{"compound": "Hg2SnSiP4", "space_group": "I-4", "system": "interstitial Ag", "method": "r2SCAN", "remark": "sensitive to the k-mesh, may include the filling of a band, with the framework broken", "interstitial silver binding energy [eV]": -1.97}
{"compound": "Mg2As2O7·2H2O", "space_group": "P2_1/c", "system": "point defect Ag_i", "method": "r2SCAN", "remark": "may include the filling of a band", "interstitial silver binding energy [eV]": -2.86}